First-principles data

At the SevenNet-0 (machine-learned potential) level, In<sub>Pd</sub> in Fe<sub>2</sub>PdRh in P4/mmm (1 of 8 replaced) shows a substitution energy of -0.29 eV.